| formula | theory | remark | bond dissociation energy at 0 K [eV] |
|---|---|---|---|
| gas-phase dissociation Zr(NMe2)3(O2CH) → Zr(NMe2)2(O2CH) + NMe2 | r²SCAN-D4//ωB97X-D3(BJ) | not checked against measurements | 3.57 |